| crystal | space group | case | functional | cell parameter a [Å] | lattice parameter b [Å] | length of lattice vector c [Å] | ⟨dNN⟩ (dopant site, 6-fold coordination) [Å] | change in average atomic volume [%] |
|---|---|---|---|---|---|---|---|---|
| monoclinic IrNi3Ge2Si2 | Pm, no. 6 | As-on-Si substitution (As(Si)) (6-fold site), 25% As | PBEsol | 5.303 | 3.443 | 5.829 | 2.464 | 1.561 |